First-principles data

monoclinic LiGaSi2O6 in C2/c, No. 15, Sn_Ga center
functional: r²SCAN with HSE06 band edges
remark: The perfect crystal gains by a distortion that a defect or a carrier set off in another calculation, so it is probably unstable at 0 K, and these numbers are for the undistorted form
ZPL for capture of a valence-band hole (initial charge state -1): 4.86 eV
Franck–Condon shift for hole capture at charge -1: 1.57 eV
mean phonon energy Eph for capture of a hole by the -1 charge state: 66 meV
lower bound on the Huang–Rhys factor S for hole capture in charge state -1: 23.9
classical barrier ΔEb for non-radiative hole capture in the -1 charge state: 1.72 eV
Eem (radiative h⁺ capture, initial charge -1): 3.29 eV